Calculated properties

With EAM (force field), we obtain for Fe2CoPd (space group P4/mmm) (-2.4% biaxial strain in the (001) plane) an energy relative to the unstrained cell of 2.109 meV/atom and a mean in-plane stress, positive in tension of -1.346 GPa.

Calculations on a sheet of cobalt(II) chloride (CoCl₂) (biaxial in-plane strain ε = +3.6%) with MACE-MPA-0 (machine-learned potential) yield an energy relative to the unstrained cell of 15.95 meV/atom and a mean in-plane stress, positive in tension of 1.871 N/m.

Calculations on MnPtNi₆ (space group Fm3̄m, no. 225) (+2.25% [001] uniaxial strain) with PET-OMat-S (machine-learned potential) yield an energy relative to the unstrained cell of 2.809 meV/atom and a uniaxial stress, positive in tension of 3.488 GPa.

Calculations on ordered Hf₀.₅Zr₀.₂₅Ti₀.₂₅O₂ (space group P2, no. 3) (under biaxial strain of +2% in the (001) plane) with GGA-PBEsol (remark: doubtful) yield an energy relative to the unstrained cell of 8.868 meV/atom.

Calculations on ZrNbN₂ (space group P6̄m2, no. 187) (under biaxial strain of +1% in the (0001) plane) with MACE-MPA-0 (machine-learned potential) yield an energy relative to the unstrained cell of 3.946 meV/atom and a mean in-plane stress, positive in tension of 5.514 GPa.

Calculations on Cd2SSe (space group Pmn21) (+1.2% shear strain between [100] and [010]) with PET-MAD-S 1.6 (machine-learned potential) yield an energy relative to the unstrained cell of 0.196 meV/atom and a shear stress of 0.188 GPa.

With PBE+D3(BJ), we obtain for alpha-calcium fluoride (-3% biaxial strain in (001), no Poisson relaxation) an energy relative to the unstrained cell of 17.07 meV/atom and a mean in-plane stress, positive in tension of -7.031 GPa.

Calculations on InGa4N5 (space group R3m) (+3% biaxial strain in the (0001) plane) with PET-OMat-S (machine-learned potential) yield an energy relative to the unstrained cell of 22.92 meV/atom and a mean in-plane stress, positive in tension of 9.234 GPa.

With LDA, we obtain for GeSi₂O₆ (space group C222, no. 21) (+3% [001] uniaxial strain) an energy relative to the unstrained cell of 3.115 meV/atom and a uniaxial stress, positive in tension of 2.488 GPa.

Calculations on CoAuCu₂Sn₄ (space group P2/m, no. 10) (-3% biaxial strain in (001), no Poisson relaxation) with MACE-MPA-0 (machine-learned potential) yield an energy relative to the unstrained cell of 22.45 meV/atom and a mean in-plane stress, positive in tension of -6.578 GPa.

With PET-MAD-S 1.6 (machine-learned potential), we obtain for BaHfSi3O9 (space group P-6c2) (+1.6% biaxial strain in the (0001) plane, other dimensions held) an energy relative to the unstrained cell of 5.202 meV/atom and a mean in-plane stress, positive in tension of 3.540 GPa.

Calculations on ordered Mg₀.₅Zn₀.₅O (space group P3m1, no. 156) (under biaxial strain of +1.5% in the (0001) plane) with GGA-PBEsol yield an energy relative to the unstrained cell of 2.989 meV/atom and a mean in-plane stress, positive in tension of 2.687 GPa.

With MACE-MPA-0 (machine-learned potential), we obtain for C15 ScIr₂ (+1.6% biaxial strain in (110), no Poisson relaxation) an energy relative to the unstrained cell of 12.56 meV/atom and a mean in-plane stress, positive in tension of 7.143 GPa.

Calculations on La₂ZnTi₃O₁₀ (space group I4̄m2, no. 119) (under biaxial strain of -0.8% in the (110) plane) with GGA-PBE yield an energy relative to the unstrained cell of 1.377 meV/atom and a mean in-plane stress, positive in tension of -1.942 GPa.

Calculations on InGaAlP₃ (space group P3m1, no. 156) ([0001]–[112̄0] shear strain: +1.5%) with GGA-PBE yield an energy relative to the unstrained cell of 0.575 meV/atom and a shear stress of 0.542 GPa.

Calculations on TiSnS4 (space group P-3m1) (+1.6% biaxial strain in the (0001) plane) with PBE+D3(BJ) yield an energy relative to the unstrained cell of 4.591 meV/atom and a mean in-plane stress, positive in tension of 2.465 GPa.